{"formula": "BaAu4Al4(112) surface", "sg": "I4/m", "xc": "DFT-r2SCAN", "work function φ [eV]": 3.7}
{"formula": "ordered Cd0.2Zn0.8Se0.8S0.2", "sg": "Imm2", "xc": "ensemble Monte Carlo (on r2SCAN's valleys corrected by HSE06)", "electron ⟨v⟩ over the first 50 nm travelled at F = 100 kV/cm [10⁷ cm/s]": 3.23, "electron drift velocity v_d at E = 100 kV/cm [10⁷ cm/s]": 0.95}
{"formula": "BaIn5", "sg": "P6/mmm", "xc": "PBEsol with the coupling to phonons", "Sommerfeld coefficient [mJ/(mol K²)]": 14.63}
{"formula": "Sc7In3", "sg": "Cmmm", "xc": "r2SCAN+rVV10", "magnetic moment per atom [μB/atom]": 0.0}
{"formula": "NaAcS2", "sg": "R-3m", "xc": "DFT-HSE06", "theoretical smallest valence-to-conduction band separation at the same k-point [eV]": 4.04, "theoretical E_g^SOC [eV]": 3.68, "mass per unit volume [g/cm^3]": 4.76, "E_hull (compound itself excluded from the hull) [meV atom⁻¹]": 8}
{"formula": "MgCdSe2", "sg": "Pmn21", "case": "bands: hse06, direction: fastest, kelvin: 300, field: 100, length: 50, alpha: 0.2", "xc": "ensemble Monte Carlo (on r2SCAN's valleys corrected by HSE06, with an input set by hand)", "remark": "with an input chosen by hand", "electron ⟨v⟩ over the first 50 nm travelled at F = 100 kV/cm [10⁷ cm/s]": 2.85, "Monte Carlo electron mobility along the field [cm² V⁻¹ s⁻¹]": 490}
{"formula": "D03 Fe3Co", "sg": "Fm-3m", "experimental value": "Fe3Co (phase not stated): saturation magnetisation 2.504 T (298 K)", "xc": "DFT-r2SCAN", "maximum on-site magnetic moment [μ_B]": 2.87, "saturation magnetization [T]": 2.48, "modulus of the electron spin polarization P(E_F) [%]": 21, "energy by which FM order is favored over the best competing order [meV per magnetic atom]": 290}
{"formula": "Y3Si5ON9", "sg": "Pbcm", "xc": "DFT-r2SCAN", "E_form [eV/atom]": -1.8}
{"formula": "AgHg2InSe4", "sg": "I-42m", "xc": "DFT-HSE06", "theoretical smallest valence-to-conduction band separation at the same k-point [eV]": 0.36}
{"formula": "orthorhombic perovskite samarium ferrite", "experimental value": "density 7.26 g/cm³ (orthorhombic)", "xc": "r2SCAN+U", "mass per unit volume [g/cm^3]": 7.22, "E_hull (compound itself excluded from the hull) [meV atom⁻¹]": -27}
{"formula": "TiTa6W5(123) surface", "sg": "Immm", "xc": "DFT-r2SCAN", "work function φ [eV]": 4.8}
{"formula": "BiAl2Se4(110) surface", "sg": "P4/nnc", "xc": "r2SCAN+rVV10", "surface energy [J m-2]": 0.4}
{"formula": "FeB (iron monoboride)", "sg": "Cmcm", "experimental value": "FeB (FeB type, Pnma): saturation moment per atom 0.56 μB (bulk magnetic measurements)", "xc": "r2SCAN+rVV10", "magnetic moment per atom [μB/atom]": 1.0}
{"formula": "Ca2Nb2O7 (calcium pyroniobate)", "sg": "Fd-3m", "xc": "an optimally tuned hybrid (PBE-based, with a spin-orbit correction)", "theoretical lowest direct band gap minus fundamental band gap from the optimally tuned hybrid [eV]": 0.00}
{"formula": "SrPd4As2", "sg": "P4_2/mnm", "xc": "phonons alone in r2SCAN, at 300 K", "r2SCAN electron mean free path at room temperature, including any spin-orbit correction [nm]": 5.5, "resistivity due to phonon scattering at room temperature, calculated with the r2SCAN functional and any correction for spin-orbit interaction [micro-ohm cm]": 37.53}
{"formula": "Ta3VRu2", "sg": "Cmmm", "xc": "DFT-r2SCAN", "E_form [eV/atom]": -0.4}
{"formula": "AgGa2AsSe2", "sg": "I-4m2", "xc": "r2SCAN+rVV10", "largest eigenvalue of κ_lat (r2SCAN, phonon BTE, T = 300 K) [W m-1 K-1]": 2.24}
{"formula": "MgInGaTe4", "sg": "I-4", "case": "temperature: 300", "xc": "DFT-r2SCAN", "largest eigenvalue of κ_lat (r2SCAN, phonon BTE, T = 300 K) [W m-1 K-1]": 4.59, "directionally averaged lattice thermal conductivity κ_l at room temperature for a monoisotopic composition (Peierls–Boltzmann equation, r2SCAN) [W m-1 K-1]": 3.64, "4ph scattering rate Γ_4ph normalised by the total rate for heat-carrying modes at room temperature (BTE with r2SCAN force constants) [%]": 10.0, "thermal-conductivity-weighted median phonon mean free path at room temperature from r2SCAN BTE calculations [nm]": 94.9, "κ_ph,a (300 K, r2SCAN BTE) [W m-1 K-1]": 3.07, "lattice thermal conductivity along the b axis at room temperature (BTE, r2SCAN) [W m-1 K-1]": 3.07}
{"formula": "perovskite lanthanum rhodium oxide", "case": "no spin", "xc": "DFT-r2SCAN", "E_form [eV/atom]": -2.4}
{"formula": "Hf2CuSi4(101) surface", "sg": "Cmcm", "xc": "r2SCAN+rVV10", "work function φ [eV]": 4.3}
{"formula": "Ni4Ta2O9", "sg": "P-3c1", "xc": "r2SCAN+U", "G [GPa]": 77, "Young's modulus [GPa]": 204}
{"formula": "thortveitite-type indium pyrosilicate", "case": "temperature: 300, grain: 20, mass of: In, mass: 45.0", "xc": "Boltzmann equation in the hybrid HSE06, with In's mass set to 45", "coherence fraction κ_C/κ_L at room temperature (HSE06 phonon BTE, one element's mass changed) [%]": 4.03, "relative contribution of four-phonon processes to the scattering of heat-carrying modes at room temperature, from the HSE06 Boltzmann transport equation with the atomic mass of one element modified [%]": 11.7, "Λ_50% of κ_L accumulation (300 K, BTE, HSE06, one element's mass changed) [nm]": 50.0, "a-axis lattice thermal conductivity at room temperature (BTE, HSE06, atomic mass of one element modified) [W m-1 K-1]": 9.74, "κ_L along b at room temperature (BTE, HSE06, one element's mass modified) [W m-1 K-1]": 10.23, "HSE06 phonon thermal conductivity in the c direction at room temperature from the Boltzmann transport equation with the mass of one atomic species changed [W m-1 K-1]": 12.52}
{"formula": "Sm6Ge3Se14", "sg": "P3", "xc": "DFT-HSE06", "remark": "4f levels left out", "theoretical smallest valence-to-conduction band separation at the same k-point [eV]": 1.87}
{"formula": "Tm2Zn17", "sg": "R-3m", "xc": "DFT-r2SCAN", "E_form [eV/atom]": -0.3}